Calculated properties

YGaSn [#191] was studied in r²SCAN, where its density of states within about 0.2 eV of the Fermi energy equals 0.417 states/eV per atom.
Within PBEsol, Mn2FeAl3 [P4/mmm] is found to have a net magnetization of 0.0 μ_B/atom.